Q: What does r²SCAN give for LiIrF6 (R-3)?
A: The mean force-constant self-term for Li is 41 N/m, the mean force-constant self-term for Ir is 980 N/m and the mean force-constant self-term for F is 158 N/m.

Task: estimate the r2SCAN+rVV10 result for Sn2(SO4)3 (R-3, rhombohedral).
Answer: mean force-constant self-term for Sn 272 N/m, mean force-constant self-term for S 1206 N/m and mean force-constant self-term for O 366 N/m